Q: What does DD-RSH-CAM give for a tungsten-for-yttrium substitution (W<sub>Y</sub>) in rhombohedral YOF (space group R-3m) (remark: the carriers may be the host's own; a charge may not be stable)?
A: The lowest value of q among the stable charge states is -5 e.

Task: estimate the HSE06 result for chlorine diffusing interstitially in GaN (gallium nitride) (path: the lowest for long-range travel within one plane, charge -1) (remark: a rival form or path lies close; not checked against measurements).
Answer: ΔV<sub>m</sub> (> 0 if the migration barrier rises under compression) 4.9 Å3, slope of migration energy vs. tensile biaxial strain in the (001) plane -156 meV/%, lowest (signed) strain coefficient of the migration energy among orientations, under uniaxial tension along [100] -64 meV/% and upper limit over orientations of the slope of hopping barrier versus tensile strain, uniaxial loading along [100] -31 meV/%

Q: What does RPBE//rev-vdW-DF2 give for the surface reaction AlH3Cl(ads) + RhCl2(ads) → AlH2Cl(ads) + RhHCl2(ads) on Al/Rh-terminated RhAl(110) (remark: this method puts whole depositions too far uphill)?
A: The energy of reaction with all species adsorbed separately is -0.19 eV.

Q: What does r2SCAN give for the recoil ejection of Cl from the surface of H-passivated Si(100)-2×1 (one H on every dimer atom) after H-to-Cl exchange at an areal density of 6.8 nm⁻² (T = 0 K, cell area A = 1.18 nm², outward recoil ⊥ surface, outermost Cl bound to 1 surface Si) (remark: this method missed its lab check on differences between elements' cohesive energies)?
A: The single-point removal energy of neutral Cl with no geometry optimization is 4.07 eV.

Q: What does ωB97M-V without VV10//ωB97X-D3(BJ) give for gaseous Al(SiH3)3 (name: tris(silyl)aluminium)?
A: The molecular dipole moment is 0.09 D.

Q: What does r2SCAN on r2SCAN+rVV10 geometries give for an O atom (in OH; bonded to H, and to Al of the surface) of reacted H2O (split into OH (on Al) and H (on N)) on bare, unpassivated (10-10) AlN (adsorption density 1.08 nm⁻²) (remark: other products may be lower)?
A: The ground-state q<sub>Bader</sub>(O) is -1.47 e, the Bader charge on core-ionised O, counting the hole's positive charge is -0.84 e and the gain in QTAIM electron population of the adsorbate due to the core hole (exaggerates the charge transfer) is 0.17.

Task: estimate the r2SCAN-D4/SMD//B3LYP-D4 result for the wet chemical oxidation of the Si-Si bond of Si(SiH<sub>3</sub>)<sub>2</sub>F-SiH<sub>3</sub> (Si cluster model) with aqueous H<sub>2</sub>O<sub>2</sub> (3 extra explicit H2O, [etchant] = 1 M, multistep oxidation pathway) (remark: this method missed its lab check; the change with temperature is unreliable).
Answer: log10 of the per-bond transition state theory rate in s⁻¹ at 80 °C in 1 M etchant 5.3

Task: estimate the B2GP-PLYP-D3(BJ)//ωB97X-D3(BJ) result for the gas-phase ion-pair formation e⁻ + PMe2(OtBu) → PMe(OtBu)⁺ + CH3⁻ + e⁻ (remark: not checked against measurements).
Answer: thermochemical threshold at 0 K 9.72 eV

Task: estimate the RPBE-D3//r2SCAN+rVV10 result for Co(CO)<sub>3</sub>(NO) on H-terminated Si<sub>0.5</sub>Ge<sub>0.5</sub>(100)-(2×1), with one H per dimer atom (non-dissociative adsorption, θ = 0.82 nm⁻²) (remark: not checked against measurements; one random arrangement of the alloy).
Answer: electronic adsorption energy ΔE<sub>ads</sub>, exothermic negative -0.30 eV

Task: estimate the rev-vdW-DF2 result for an ordered monolayer of the thiol C18H38S (R-SH → RS* + ½ H2, R = octadecyl) on pristine (111) facet of Rh (coverage 5.36 molecules nm⁻², 1 per surface cell) (remark: this kind of calculation missed its lab check; such tilts were far too large).
Answer: chain tilt θ<sub>t</sub> away from the perpendicular to the surface 1 °

Task: estimate the transition-state theory on RPBE//r2SCAN+rVV10 result for the reaction Bi (adatom) + As (top layer) → Bi (top layer) + As (adatom) (an adatom's exchange into the top layer) on clean (110) face of GaAs (surface supercell of 1.35 nm²) (remark: not checked against measurements; a lower path may exist).
Answer: log₁₀ of the first-order rate constant for barrier crossing at 400 °C, in s⁻¹ 1.9, log₁₀ of the first-order rate constant for barrier crossing at 550 °C, in s⁻¹ 3.8 and log₁₀ of the first-order rate constant for barrier crossing at 700 °C, in s⁻¹ 5.2

Q: What does r2SCAN on r2SCAN+rVV10 geometries give for a vacuum-separated Hf<sub>0.5</sub>Zr<sub>0.5</sub>O<sub>2</sub> (011) slab containing 8 cation planes and constructed from the non-centrosymmetric orthorhombic structure (space group Pca2_1) (polar axis c, Hf and Zr in alternate planes, in-plane lattice relaxed, with areas as cut, with 1 × (OH⁻ added on the positive face and H⁺ added on the negative face) per 37 Å² cell) (remark: not checked against measurements; rough, as the bare film leaves this phase)?
A: The formation energy per pair of surface charges from the clean film and H<sub>2</sub>O (negative when energetically favoured) is 0.298 eV.